r2SCAN meta-GGA predicts that the (100) surface of Pt2GeSi in Pmma (4.9 Å film) has a work function of 4.8 eV.
As measured, bulk NaBr (rock-salt, Fm-3m) has a band gap of 7.5 eV (approximate). HSE06 hybrid DFT predicts that the (110) surface of rock-salt NaBr in Fm-3m (8.4 Å film) has a computed band gap of 4.9 eV.